{"compound": "bare W(110) slab", "system": "reaction [C4H10O3P]H* + HfCp(NMe2)3 → [C4H10O3P]Hf(C5H5)(NMe2)2* + HNMe2 (HfCp(NMe2)3 = (cyclopentadienyl)tris(dimethylamido)hafnium) at a full inhibitor layer of butylphosphonic acid (bound by BuPO3H2 → PC4H10O3* + ½ H2; 5.4 per nm²), supercell area 1.48 nm², p_gas = 10 Pa", "method": "transition-state theory on optB88-vdW//r2SCAN+rVV10", "remark": "not checked against measurements; from a constrained structure, not a true saddle; with estimated vibrations", "Arrhenius activation energy for reaction from the adsorbed state (250 °C) [eV]": 6.15, "log10 of the forward rate constant from the adsorbed state (s⁻¹) at 250 °C": -51.1, "log10 γ (γ = reaction probability per collision) at 250 °C": -62.6}
{"compound": "LuTl3", "space_group": "Pm-3m, no. 221", "system": "r2SCAN-optimized geometry", "method": "PBEsol + Boltzmann transport with a constant mean free path", "remark": "not checked against measurements", "transverse Lorentz-force magnetoresistance Δρ/ρ (mean over three axes, B × MFP = 100 T nm) [%]": 3.1, "transverse Lorentz-force magnetoresistance Δρ/ρ (mean over three axes, B × MFP = 1000 T nm) [%]": 60, "longitudinal Lorentz-force magnetoresistance Δρ/ρ0 (three-axis mean, B × mean free path = 100 T nm) [%]": 1.8, "longitudinal Lorentz-force magnetoresistance Δρ/ρ0 (three-axis mean, B × mean free path = 1000 T nm) [%]": 31}
{"compound": "diamond cubic silicon", "system": "substitutional Re impurity (Re_Si), charge +1, spin 1, about Td symmetry, nucleus: Si with 3 Si at 2.37 Å and 1 Re at 2.41 Å, 2.41 Å from the atom with the most spin, mean of 4 alike", "method": "r2SCAN on HSE06 geometries", "remark": "the isotropic part lacks core polarization", "isotropic hyperfine constant a(²⁹Si) [MHz]": 25.8, "anisotropic HF interaction constant b for ²⁹Si (defined by A∥ = a + 2b) [MHz]": 0.89}
{"compound": "gas-phase reaction AlH3(NCMe) → AlH3 + MeCN", "system": "NCMe: acetonitrile", "method": "a collision-limit estimate on r2SCAN-D4//PBE0-D3(BJ)", "remark": "not checked against measurements", "upper-bound log10 k(p→∞) at 200 °C, with k in s⁻¹": 6.1, "upper-bound log10 k(p→∞) at 300 °C, with k in s⁻¹": 7.9, "upper-bound log10 k(p→∞) at 400 °C, with k in s⁻¹": 9.2}
{"compound": "transition state for diffusion of N into the stepped Ir(211) surface", "system": "N areal density 1.4 × 10¹⁴ cm⁻², lowest-energy subsurface site no deeper than 2.15 Å ↔ lowest-energy site at 2.15–4.3 Å depth", "method": "rev-vdW-DF2", "greatest distance moved by a host atom [angstrom]": 0.36, "host-lattice strain energy [eV]": 2.01}
{"compound": "NH2 on an otherwise clean Ti(0001) surface", "system": "non-dissociative adsorption, θ = 0.84 nm⁻²", "method": "RPBE", "remark": "the slab's magnetism is unchecked; at best metastable, as a reacted form is lower in r2SCAN+rVV10", "shortest bond from adsorbate N to surface Ti [angstrom]": 2.17}
{"compound": "amorphous Si3N4 with surface densities of 4.3 NH2 and 4.3 NH per nm²", "system": "chlorotrimethylsilane adsorbed, surface cell area 1.16 nm²", "method": "r2SCAN+rVV10", "remark": "one patch of a glass that a learned potential made; the slab has a lower form", "μ_cell(after adsorption) − μ_cell(before adsorption), positive for the positive end outward [e Å]": 0.04, "zero-point energy (ZPE) contribution to the adsorption energy [eV]": 0.02, "harmonic adsorption entropy at 250 °C and 1 bar [J/(mol K)]": -152}
{"compound": "the gas-phase reaction Pb(OMe)2 → Pb(OMe) + OMe", "method": "a collision-limit estimate on ωB97M(2)//PBE0-D3(BJ)", "remark": "not checked against measurements", "upper-bound log10 k(p→∞) at 200 °C, with k in s⁻¹": -12.1, "upper-bound log10 k(p→∞) at 300 °C, with k in s⁻¹": -6.8, "upper-bound log10 k(p→∞) at 400 °C, with k in s⁻¹": -3.1}